InGaZnO<sub>4</sub> with an amorphous structure, Ga atom (bonded to 5 O; to 6 O without the defect; 2.32 Å from the defect) at an O vacancy holding one H (charge +1; as H on metal; the missing O was bonded to 1 In and 3 Ga; nearest metals Ga at 2.0 Å, Ga at 2.3 Å, Ga at 2.4 Å, In at 2.5 Å and Ga at 3.7 Å) by LAK on r2SCAN geometries (remark: such values missed their lab check; a learned potential made the glass) => C_Q(⁷¹Ga) 16.7 MHz